Calculated properties

We ran r2SCAN+rVV10 on a neutral Sb vacancy in YSb3Te6 (space group P21/m) (Sb-rich) and found that its formation energy is 0.56 eV.

We ran DFT-r2SCAN on a neutral Zn vacancy in Sr5Pt2Zn5 (space group Cmcm) (Zn-rich) and found that its formation energy is 0.75 eV.

When a neutral Ir vacancy in CoIr2 (space group Immm) (Ir-rich) is calculated with DFT-r2SCAN, the formation energy is 1.85 eV.

When a neutral O vacancy in Sc2MoO6 (space group P42/mnm) (O-rich) is calculated with DFT-r2SCAN, the formation energy is 4.07 eV.

When a neutral N vacancy in Y4HfN5 (space group I4/m) (nitrogen chemical potential at its upper limit) is calculated with DFT-r2SCAN, the formation energy is 4.24 eV.

We ran r2SCAN+rVV10 on a neutral S vacancy in orthorhombic K3SbS4 (sulfur chemical potential at its upper limit) and found that its formation energy is 1.06 eV.

When a neutral O vacancy in Pr2PdO4 (space group Cmce) (oxygen chemical potential at its upper limit) is calculated with DFT-r2SCAN, the formation energy is 1.45 eV.

When a neutral O vacancy in Sc3CrO6 (space group R-3) (oxygen chemical potential at its upper limit) is calculated with DFT-r2SCAN, the formation energy is 6.25 eV.

When a neutral Dy vacancy in DyPt2In (space group P6_3/mmc) (dysprosium chemical potential at its upper limit) is calculated with DFT-r2SCAN, the formation energy is 4.85 eV.

When a neutral Mn vacancy in Mn2Pd3Sn (space group C2/m) (manganese chemical potential at its upper limit) is calculated with DFT-r2SCAN, the formation energy is 0.94 eV.

We ran DFT-r2SCAN on a neutral Pt vacancy in AcPt2Al (space group P6_3/mmc) (platinum chemical potential at its upper limit) and found that its formation energy is 1.91 eV.

We ran DFT-r2SCAN on a neutral Ga vacancy in SrMg2Ga2N4 (space group Cm) (Ga-rich) and found that its formation energy is 6.15 eV.